Simulation summary

- Mg3Zn9Ga2 (Immm): r2SCAN width of hyperbolic range 0.00 eV, mean interband ε2 from 800 to 2500 nm 77